{"formula": "IrCoSi", "sg": "#129", "xc": "DFT (LDA)", "ΔEf [eV/atom]": -0.48}
{"formula": "SrY4S5", "sg": "#166", "xc": "DFT-PBEsol", "ΔEf [eV/atom]": -2.14}
{"formula": "double perovskite strontium aluminum niobate", "case": "uniaxial [111] strain of +3.6%, laterally clamped", "xc": "DD-RSH-CAM", "calculated min. direct gap [eV]": 5.764}
{"formula": "Mg2CdAuZn4", "sg": "#6", "xc": "DFT-r2SCAN", "mean distance between the magnesium site and the 17 closest atoms [Å]": 3.238}
{"formula": "CrIr2", "sg": "#12", "xc": "DFT-r2SCAN", "ΔEf [eV/atom]": -0.09}
{"formula": "Mn13Fe3", "sg": "#38", "xc": "MEAM (force field)", "GH [GPa]": 41.01, "VRH-averaged elastic modulus E [GPa]": 112.2, "νH": 0.368, "polycrystalline longitudinal sound velocity [km/s]": 5.143, "polycrystalline shear wave velocity [km/s]": 2.353, "elastic Debye temperature θD [K]": 341.5}
{"formula": "CaCuAsF", "sg": "#129", "xc": "r2SCAN+D3(BJ)-ATM", "ΔEf [eV/atom]": -1.94}
{"formula": "CaFeOTe", "sg": "#11", "case": "(001)-plane biaxial strain: -2%", "xc": "PBEsol+DMFT", "largest persistent d-electron local moment in the paramagnet [μ_B]": 3.759, "maximum instantaneous local moment of a d shell [μ_B]": 3.795}